Calculated properties

a-HfO$_2$ slab with 6.7 surface OH per nm², reaction O-H* + HfCl4 → O-HfCl3* + HCl at a full inhibitor layer of CF3C2H4SH (bound by CF3C2H4SH + OH* → C3H4SF3* + H2O; 3.3 per nm²), 1.19 nm² supercell, gas pressure 10 Pa / transition-state theory on HSE06-D3(BJ)//r2SCAN+rVV10 (remark: not checked against measurements; an unconfirmed saddle; one patch of a glass that a learned potential made; with estimated vibrations) / log10[k(250 °C)/s⁻¹] for the adsorbed precursor state reacting: 9.4 / log10(k_−1/s⁻¹) for the reverse step at 250 °C: 10.7 / lg of the reactive collision probability at the surface at 250 °C: 0.0